Calculated properties

Formula, Symmetry, Method, Net magnetic moment [μB/atom]
CaIrSi, P4/nmm, r2SCAN, 0.00
stannite Cu₂HgSiTe₄, #121, r2SCAN+rVV10, 0.00